DFT results

1. decomposition of AlH3(N(CH3)3)* into AlH2(N(CH3)3)* and H* on Rh(111) with a preadsorbed Cl layer of 6.0 nm⁻², 1.01 nm² cell: harmonic transition-state theory on optB88-vdW//rev-vdW-DF2 (remark: the same calculation in rev-vdW-DF2 missed its lab check on clean surfaces' barriers; an adsorbed state may be short-lived; it may split as it lands; the saddle has no imaginary mode on a rigid slab; the saddle is mainly another motion than the bond's breaking; may be too fast, as any rise to the separated fragments isn't counted) log10 of the forward rate constant in s⁻¹ (200 °C) 12.1, log10 of the forward rate constant in s⁻¹ (300 °C) 12.2, log10 of the forward rate constant in s⁻¹ (400 °C) 12.2
2. surface reaction CH3OH_ads → CH2OH_ads + H_ads on Ru(0001) with 2.9 × 10¹⁴ cm⁻² of preadsorbed PF3, 1.02 nm² cell: rev-vdW-DF2 (remark: this method missed its lab check on clean surfaces' barriers) activation barrier from the adsorbed reactant 0.71 eV, reverse activation barrier from the separately adsorbed products 0.85 eV, energy of the transition state less that on the clean surface, both relative to the gas -0.11 eV
3. adsorbate-free Pd(111) surface, ordered monolayer of the phosphonic acid C10H6F17O3P (R-PO(OH)2 → RPO3H* + ½ H2, R = 1H,1H,2H,2H-perfluorodecyl), 3.81 molecules per nm², 1 per cell: r2SCAN+rVV10 on rev-vdW-DF2 geometries (remark: this kind of calculation missed its lab check; r2SCAN+rVV10's magnetism here may be an artefact; such changes were mostly too negative) change in work function on coating 0.85 eV
4. C (carbon) (Fd-3m, cubic), Ge–Mg defect pair (Ge_C–Mg_C), charge +1, spin 1/2, about Cs symmetry, nucleus: Mg with 9 C at 1.83 to 2.12 Å and 1 Ge at 2.25 Å, part of the defect, 1.86 Å from the atom with the most spin: hybrid DFT (HSE06) (remark: the isotropic part lacks core polarization) isotropic ²⁵Mg hyperfine coupling a 0.56 MHz, axial ²⁵Mg hyperfine coupling b (A∥ = a + 2b) -2.74 MHz
5. GaN(0001) with F:Ga(top) = 3:4, ligand transfer F* + SiCl2(CH3)2 → Cl* + SiFCl(CH3)2, which hands Cl to a top Ga atom (originally bonded to 3 N and 3 F), 1.40 nm² cell: HSE06-D3(BJ)//r2SCAN+rVV10 (remark: r2SCAN+rVV10 missed its lab check on barriers; a higher saddle may lie on the way; other bonds change too; the polar slab has an unscreened field) activation barrier (from the adsorbed state) 0.66 eV, transition-state energy (relative to the separated reactants) -1.10 eV, reverse barrier (from the adsorbed products) 1.11 eV, overall barrier (largest rise from any state to a later one, desorption included) 1.43 eV
6. O-vacancy defect near the interface of an amorphous ZrO2 film on amorphous SiO2, 0.3 Å into the amorphous SiO2 from interface 2, at a site bonded to 1 Si + 2 Zr: DFT (r2SCAN) (remark: one site in one model; includes a wider rearrangement of the stack; the same calculation in HSE06 missed its lab check) transition level above valence band of amorphous ZrO2 (+2/0) 3.47 eV
7. RuTi (Pm-3m, cubic), F in an interstitial position (F_i), most stable site, F next to 2 Ru and 4 Ti: DFT (r2SCAN) (remark: rough, from a coarse k-mesh) relaxation volume 11.9 Å³
8. Zr (P63/mmc), Si on Zr's site at the prismatic ⟨a⟩ edge dislocation, Burgers vector 1/3⟨11-20⟩, line along [0001], glide plane (1-100), one defect per 10.2 Å of line: DFT (PBEsol) (remark: the same calculation in r2SCAN missed its lab check in other metals) binding energy to the dislocation (positive if they attract) 0.62 eV